Calculated properties

BiSAt [P2_1/m] by HSE06+D3(BJ) → calculated max. energy gap near EF 1.919 eV, calculated HOMO-LUMO gap 1.919 eV
CuTiO3 [P-1], F substitutional on O (site 3 of 3), substitution level 1/18 by r2SCAN → calculated max. energy gap near EF 1.042 eV, calculated HOMO-LUMO gap 0.000 eV
Bi2Si2O7 [C2/m], Ge substituting for Si, 1 in 6 by PBEsol → calculated max. energy gap near EF 2.232 eV, calculated HOMO-LUMO gap 2.232 eV
In5AlAs2Sb4 [Pm], Hf substituting for In (site 1 of 5), 1 in 10 by HISS → calculated max. energy gap near EF 0.807 eV, calculated HOMO-LUMO gap 0.000 eV